Computed values

amorphous indium zinc oxide with an atomic In:Zn ratio of 1:5, Zn atom (neighbours O at 1.95, 1.96 and 2.03 Å; H at 1.68 Å; nearest metal Zn at 2.98 Å; 1.68 Å from the defect) at an O vacancy holding one H (charge +1; as H on metal; the missing O was bonded to 2 In and 2 Zn; nearest metals Zn at 1.9 Å, In at 2.2 Å, In at 2.4 Å, Zn at 2.7 Å and Zn at 3.6 Å) | r2SCAN (remark: not checked against measurements; a learned potential made the glass; without the cell's charged background, about 0.2 eV higher per unit of positive charge; with the core hole its sign may differ) | initial-state Zn 1s binding-energy shift (relative to its element's mean in the defect-free film) 0.42 eV | initial-state Zn 1s binding-energy shift (relative to the same atom without the defect) 0.60 eV
amorphous gallium zinc oxide with an atomic Ga:Zn ratio of 1:5, Zn atom (bonded to 4 O; 3.09 Å from the defect) at interstitial H (charge -1; as H on metal; nearest metals Zn at 1.6 Å, Zn at 1.7 Å, Zn at 2.8 Å, Zn at 3.1 Å and Zn at 3.2 Å) | r2SCAN (remark: not checked against measurements; a learned potential made the glass; usually not the lowest form at this charge; includes a lasting rearrangement of the glass; without the cell's charged background, about 0.2 eV higher per unit of positive charge; with the core hole its sign may differ) | initial-state Zn 1s binding-energy shift (relative to its element's mean in the defect-free film) -0.07 eV | initial-state Zn 1s binding-energy shift (relative to the same atom without the defect) 0.07 eV